According to r2SCAN, Ti substituting on the Cu site at the (211) twin interface in the θ phase CuAl2 (on a Cu site at a distance of 3.1 Å from the grain boundary plane, 1 solute atom per 0.74 nm² of boundary) (remark: not checked against measurements; a lower, rearranged form isn't counted) has a bulk-to-segregation-site energy difference for the solute, substitutional in bulk CuAl2 as reference (negative = exothermic segregation) of 0.02 eV.